DFT results

Task: estimate the PBEsol result for MgSnPAs [#24].
Answer: E_form -0.3 eV per atom

Task: estimate the vdW-DF-cx result for In4NAs2Sb [#82] (remark: doubtful: it includes the strain energy of another functional's geometry).
Answer: E_form -0.1 eV per atom

Q: What does r2SCAN give for In5Sb3S3 [#25]?
A: The E_form is -0.4 eV per atom.

Task: estimate the optB86b-vdW result for YAgGa intermetallic [#187].
Answer: E_form -0.6 eV per atom

Q: What does MACE-MPA-0 (machine-learned potential) give for Ta4AuC2S [#187] (remark: doubtful: it relaxed to a cell whose proportions differ from the given one's by over 8%)?
A: The E_form is -0.6 eV per atom.

Q: What does BEEF-vdW give for W5Pb intermetallic [#65]?
A: The E_form is 0.6 eV per atom.

Q: What does PET-MAD-S 1.6 (machine-learned potential) give for Al2SiS [I-42d]?
A: The E_form is -0.4 eV per atom.

Task: estimate the PET-MAD-S 1.6 (machine-learned potential) result for MgZn7SSe7 [P3m1].
Answer: E_form -0.9 eV per atom

Task: estimate the LDA result for MgNi2In [P63/mmc] (remark: doubtful: it includes the strain energy of another functional's geometry).
Answer: E_form -0.2 eV per atom

Task: estimate the AM05 result for Ga3Al2AsN2P2 [#8] (remark: doubtful: it includes the strain energy of another functional's geometry).
Answer: E_form -0.4 eV per atom

Task: estimate the RPA@r²SCAN result for AuPAs [#156].
Answer: E_form 0.2 eV per atom

Task: estimate the PBEsol result for CaAg2Ga3 intermetallic [#191].
Answer: E_form -0.3 eV per atom